HSE06 on r²SCAN geometries predicts that an O atom (bonded to 4 Zn; 3.40 Å from the defect) at an O vacancy (charge +2; the missing O was bonded to 4 Zn; nearest metals Zn at 1.9 Å, Zn at 2.1 Å, Zn at 2.4 Å, Zn at 2.9 Å and Zn at 2.9 Å) in amorphous indium zinc oxide with an atomic In:Zn ratio of 1:3 (remark: such values missed their lab check; a learned potential made the glass) has a ¹⁷O NMR quadrupolar coupling parameter C_Q of 1.91 MHz. HSE06 on r²SCAN geometries gives an O atom (bonded to 1 Ga and 2 Zn; 3.31 Å from the defect) at an O vacancy (charge 0; the missing O was bonded to 3 Ga and 1 Zn; nearest metals Ga at 1.4 Å, Ga at 1.8 Å, Ga at 2.4 Å, Zn at 2.5 Å and Ga at 3.7 Å) in a-InGaZnO (In:Ga:Zn = 1:4:1) (remark: such values missed their lab check; a learned potential made the glass) a ¹⁷O NMR quadrupolar coupling parameter C_Q of 4.91 MHz. HSE06 on r²SCAN geometries gives an O atom (bonded to 2 Ga and 2 Zn at 1.81 to 2.25 Å) in amorphous gallium zinc oxide with an atomic Ga:Zn ratio of 5:1 (pristine structure from quench run 8) (remark: such values missed their lab check; a learned potential made the glass; the sign means little, as η is near 1) a ¹⁷O NMR quadrupolar coupling parameter C_Q of -2.89 MHz. HSE06 on r²SCAN geometries predicts that an O atom (bonded to 2 In and 2 Ga; 2.67 Å from the defect) at an O vacancy holding two H (charge 0; as two H on metals; the missing O was bonded to 3 Ga; nearest metals Ga at 1.6 Å, Ga at 2.1 Å, Ga at 2.4 Å, In at 3.3 Å and Ga at 3.4 Å) in amorphous indium gallium oxide with an atomic In:Ga ratio of 1:1 (remark: such values missed their lab check; a learned potential made the glass; includes a lasting rearrangement of the glass) has a ¹⁷O NMR quadrupolar coupling parameter C_Q of 2.98 MHz.